Simulation summary

With HISS, we obtain for nitrogen on the oxygen site near the interface of a-SiO2 on a-InGaZnO4 (within non-crystalline InGaZnO4, 1.3 Å from interface no. 1) (remark: one site in one model; includes a wider rearrangement of the stack; an unsure charge correction; its depth differs with its charge; the same calculation in HSE06 missed its lab check) a (+3/+2) charge transition level above the a-InGaZnO4 VBM of 2.38 eV. With r²SCAN+rVV10, we obtain for the reaction O-H* + O-Mg(C5H5)* → (O)2Mg* + CpH (later ligand exchange; following O-H* + MgCp2 → O-Mg(C5H5)* + CpH; the grafted Mg is bonded to two O and one OH of the surface) on hydroxylated m-HfO2(001) slab carrying 7.6 bridging OH groups per square nanometre (slab area 1.06 nm² per cell) (remark: this method missed its lab check on barriers) an activation energy E_a of 1.38 eV and a reverse barrier height measured from the adsorbed product state of 0.21 eV. With r2SCAN, we obtain for the complex formed by a Bi substitutional and an Au substitutional in diamond cubic silicon (space group Fd-3m) (ground-state configuration in each charge state) (remark: the spin is unsure) a charge-state +1 relaxation volume, Fermi level pinned to the valence band edge of 19.2 Å^3, a relaxation volume at charge +1, Fermi level at the bottom of the conduction band of 16.3 Å^3, a min. slope of formation energy vs. (001) biaxial tensile strain across orientational variants of the defect, q = +1, E_F = VBM of -189 meV/%, a (dE_f/dε_∥)_max over orientations, (001) biaxial strain, tension positive, q = +1, E_F = E_VBM of -61 meV/%, a lowest slope of formation energy vs. tensile strain among defect orientations, uniaxial stress along [110], charge +1, Fermi level at the valence band maximum of -105 meV/% and an upper limit over orientations of the formation energy vs. tensile strain slope, uniaxial stress along [110], charge +1, Fermi energy at the valence band edge of 19 meV/%. With r2SCAN, we obtain for Ni_Mo substitutional defect at the coincidence-site interface of tetragonal-phase MoSi2(110) and Ti-terminated TiN(111) (lowest-energy site, one solute atom per 0.71 nm², 4:9 surface unit cell match, twist angle 0.1°, TiN strain 0.9% and 0.6%) (remark: an idealized interface, with no sites tried inside the TiN) a d_min(Ni-Si) at the Ni solute of 2.28 Å, a d_min(Ni-Ti) at the Ni solute of 2.61 Å, a d_min(Ni-Mo) at the Ni solute of 2.93 Å, a QTAIM charge of the Ni solute of -0.68 e, a Hirshfeld-projected local moment on the Ni impurity atom of 0.00 μ_B and a volume of the Voronoi polyhedron around the Ni solute of 12.6 Å^3. With rev-vdW-DF2, we obtain for an ordered monolayer of the thiol C2H6S (R-SH → RS* + ½ H2, R = ethyl) on (111) face of bare platinum (4.28 × 10¹⁴ molecules/cm², 2 per cell) (remark: not checked against measurements) a ΔE_rxn per molecule (vs uncoated surface + gas, negative if favourable) of -1.63 eV, an energy change per unit area on reaction of the gas with the uncoated surface (negative if energy is released) of -7.0 eV/nm² and a work function of the unfunctionalized surface of 5.99 eV. With r²SCAN + transition-state theory with a kT/h prefactor, we obtain for an N vacancy near the interface of pseudomorphic Al0.5Ga0.5N on GaN(0001) (1.0 Å into the Al0.5Ga0.5N from interface 1, the Ga face, (0001), of GaN against Al0.5Ga0.5N, total charge +2, reaction: H in the N vacancy → the vacancy + H on a nearby anion) (remark: one path at one site in one model; the products have a lower arrangement; not checked against measurements) a log10(k_reverse [s⁻¹]) at 125 °C, incl. ZPE of 5.9 and a log10(k_reverse [s⁻¹]) at 400 °C, incl. ZPE of 9.0. Calculations on a surface O atom (bonded to H and Si, and to Al of the adsorbate; 3.4 Å below the adsorbate-free surface's top heavy atom) beside intact adsorbed AlHMe2 on trimethylsilylated α-cristobalite SiO2(101) (2.4 OSiMe3/nm², 2.4 OH/nm²) (surface concentration Γ = 0.61 nm⁻²) with HSE06 ΔSCF on r²SCAN+rVV10 geometries (remark: its lab check passed, but had no case like this; one of several forms of this termination) yield an O 1s binding energy (referenced to the vacuum level of the adsorbate-free surface, calibrated to one measured line) of 538.96 eV and an O 1s binding energy shift relative to the substrate peak of 1.73 eV. Calculations on a shorted capacitor of wurtzite Al0.67Sc0.33N (0001) on Pt(111) and under W(110) (8 cation planes thick, ordered alloy with zigzag chains of the rarer cation, fcc Pt and bcc W strained to fit the film, abrupt single-domain model, polarized toward the top interface) with r²SCAN+rVV10 (remark: not checked against measurements; an electrode reconstructed) yield a fraction of the bulk out-of-plane polarization retained at the center of the film of 98 %. Calculations on an O atom (bonded to 3 Ga; 3.25 Å from the defect) at interstitial H (charge +1; as a hydroxyl; nearest metals Ga at 2.4 Å, Ga at 2.5 Å, Ga at 2.8 Å, Ga at 3.0 Å and Ga at 3.1 Å) in amorphous Ga2O3 with LAK on r²SCAN geometries (remark: such values missed their lab check; a learned potential made the glass; includes a lasting rearrangement of the glass) yield a ¹⁷O quadrupolar coupling constant C_Q of 5.10 MHz. With HSE06-D3(BJ)//r²SCAN+rVV10, we obtain for the ligand transfer F* + Al(NMe2)3 → NMe2* + AlF(NMe2)2, which hands NMe2 to a top Zn atom (originally bonded to 4 F and 1 O) on fluorinated wurtzite ZnO (10-10) surface with an F coverage of 11.9 nm⁻² (1.34 nm^2 surface supercell) (remark: not checked against measurements; its electronic state is in doubt; the surface is metastable, as it has a lower form) an E_ads before reaction (negative = bound) of -2.15 eV, a reaction energy from the separated reactants to the adsorbed products, before desorption of -2.44 eV and a product desorption energy of 1.36 eV. Calculations on an ordered monolayer of the thiol C10H5F17S (R-SH → RS* + ½ H2, R = 1H,1H,2H,2H-perfluorodecyl) on (0001) face of bare titanium (3.37 × 10¹⁴ molecules/cm², 1 per cell) with BEEF-vdW on rev-vdW-DF2 geometries (remark: not checked against measurements; r2SCAN+rVV10's magnetism here may be an artefact; without spin, though the layer may be magnetic) yield a ΔE_rxn per molecule (vs uncoated surface + gas, negative if favourable) of -3.13 eV. Calculations on Be on C's site in 4H-SiC (space group P63mc) (4H polytype, charge -1, spin 1/2, on the quasi-cubic site of C, about Cs symmetry, nucleus: Be with 4 Si at 1.97 to 2.02 Å, part of the defect and with the most spin) with HSE06 yield a smallest in absolute value of the three ⁹Be principal hyperfine couplings of -0.04 MHz, an intermediate-magnitude principal ⁹Be hyperfine value of -0.72 MHz and a principal hyperfine value of Be-9, largest in magnitude of -17.1 MHz. With HSE06 on r²SCAN geometries, we obtain for an H atom (neighbours In at 1.84 Å (which has 4 O), In at 2.31 Å (5 O); nearest O at 2.52 and 2.80 Å) at an O vacancy holding two H (charge 0; as two H on metals; the missing O was bonded to 2 In and 1 Ga; nearest metals In at 1.8 Å, In at 2.1 Å, Ga at 2.9 Å, In at 3.2 Å and In at 3.5 Å) in In-Ga-Zn oxide (amorphous, 10:1:1 metal atomic ratio) (remark: such values missed their lab check, which had only other elements; a learned potential made the glass) a ²H quadrupolar coupling constant (C_Q) of 0.038 MHz and an EFG asymmetry parameter η of 0.43. With PBE0-D3(BJ)/SMD//B3LYP-D4, we obtain for the aqueous cleavage of the Si-O bond of Si(OSiH3)2(CH3)-OSiH3 (a cluster model of a low-k organosilicate) by HF with H3O⁺ (3 further explicit waters, etchant at 1 mol/L, its parts already together, associative path) (remark: this method missed its lab check) a Gibbs free energy of the reactant complex relative to the separated reactants at 25 °C of 27.7 kJ mol⁻¹, a ΔG_TS1 vs. isolated reactants (Si–F bond making plus 2 H transfers, T = 25 °C) of 90.3 kJ mol⁻¹, a relative free energy ΔG of the adduct IM1 at 25 °C (separated reactants taken as zero) of 88.7 kJ mol⁻¹, a Gibbs free energy of the second intermediate (adduct) relative to the separated reactants at 25 °C of 64.7 kJ mol⁻¹ and a Gibbs free energy of the product complex relative to the separated reactants at 25 °C of 24.2 kJ mol⁻¹. With RPBE on rescaled rev-vdW-DF2 geometries, we obtain for interstitial S in the subsurface region of the Al-terminated γ-TiAl (110) surface (indices of the four-atom cell, 1.5 S atoms/nm², most stable site up to 2.15 Å deep) (remark: the same calculation in rev-vdW-DF2 missed its lab check on pure metals; metastable, as a structure with a displaced host atom lies lower) an absorption energy (S referenced to gas-phase H2S − H2, negative = exothermic) of 0.52 eV and an energy with respect to surface-adsorbed S of 2.32 eV. With rev-vdW-DF2, we obtain for bond cleavage in adsorbed SiBr3Cl yielding SiBr2Cl* + Br* on the Mo/Si termination of tetragonal MoSi2(110) (remark: not checked against measurements) a reaction energy at infinite separation of the adsorbed species of -0.58 eV. Calculations on Sc on Zr's site next to Ta on Zr's site in monoclinic ZrO2 (space group P21/c) (charge +1, spin 1/2, about C1 symmetry, nucleus: Ta with 7 O at 1.94 to 2.22 Å, part of the defect, 4.83 Å from the atom with the most spin) with HSE06 (remark: transition-metal guests' couplings missed their lab check; the PAW potential made test molecules' isotropic parts too large; the isotropic part lacks core polarization; in a test radical the isotropic part was over 25% off the all-electron value) yield a ¹⁸¹Ta hyperfine matrix eigenvalue with the smallest absolute value of -0.71 MHz, a tantalum-181 hyperfine A-tensor principal value of intermediate magnitude of -0.83 MHz and a ¹⁸¹Ta hyperfine tensor principal value of largest magnitude of -0.89 MHz. With r²SCAN on HSE06 geometries, we obtain for a Tc atom occupying a Ga lattice site in wurtzite gallium nitride (charge +2, spin 1, about C3v symmetry, nucleus: Ga with 4 N at 1.92 to 2.02 Å, 3.24 Å from the atom with the most spin, mean of 6 alike) a ⁶⁹Ga quadrupole coupling constant of 27.5 MHz and a net spin within the atom's Voronoi cell of 0.013 electrons. Calculations on Hf(CH3O)(CH3) on the Hf/N-terminated (100) surface of HfN with rev-vdW-DF2 yield a d(Hf_ads–N_surf), shortest of 2.05 Å, a shortest hafnium-hafnium bond from adsorbate to surface of 3.09 Å, a d(C_ads–Hf_surf), shortest of 2.53 Å, a d(O_ads–Hf_surf), shortest of 2.25 Å, a d_Hf–C of the adsorbed species of 2.25 Å and a d_Hf–O of the adsorbed species of 2.07 Å. With HSE06, we obtain for an O atom (bonded to 4 La at 2.27 to 2.55 Å; 4.4 Å from the defect's centre; 5.0 Å into the amorphous La2O3 from the interface) at an O vacancy (charge 0; 3.5 Å into the amorphous La2O3 from the interface) in a stack of a-La2O3/a-HfO2 stack (remark: one small model of the interface; includes a wider rearrangement of the stack; atoms move off their sites; the atoms were relaxed in a higher electronic state) an IAO partial charge on O in the ground state of -0.70 e. Calculations on hafnium (space group P6_3/mmc) (fully relaxed (10-10)[-12-10] shear deformation) with RPBE yield a Cauchy shear stress τ under 12.2% shear deformation of 4.06 GPa and a Cauchy shear stress τ under 14% shear deformation of 3.63 GPa. Calculations on an O atom (bonded to 2 In and 2 Zn; 3.30 Å from the defect) at an O vacancy (charge +2; the missing O was bonded to 2 In and 2 Zn; nearest metals In at 2.4 Å, In at 2.7 Å, Zn at 2.7 Å, Zn at 2.7 Å and Zn at 2.7 Å) in a-InZnO (In:Zn = 1:1) with r2SCAN (remark: not checked against measurements; a learned potential made the glass; without the cell's charged background, about 0.2 eV higher per unit of positive charge; with the core hole its sign may differ) yield an initial-state O 1s binding energy relative to the average for oxygen in the defect-free film of 0.31 eV and an initial-state chemical shift of the O 1s XPS binding energy from the same atom's defect-free value of -0.07 eV. Calculations on an In atom (bonded to 6 O; 3.94 Å from the defect) at interstitial H (charge +1; as a hydroxyl; nearest metals Zn at 2.3 Å, Ga at 2.5 Å, In at 2.6 Å, In at 3.4 Å and In at 3.4 Å) in In-Ga-Zn oxide (amorphous, 4:1:1 metal atomic ratio) with r2SCAN (remark: such values missed their lab check, which had only other elements; a learned potential made the glass; includes a lasting rearrangement of the glass) yield a QCC C_Q for In-115 of -231 MHz and an EFG asymmetry parameter η of 0.66. Calculations on Li on Ta's site in amorphous Cu50Ta50 (mean over sites) with r2SCAN (remark: not checked against measurements; a learned potential made the glass; only 2 sites gave a value) yield a substitutional energy with respect to bulk lithium and bulk tantalum of 1.03 eV.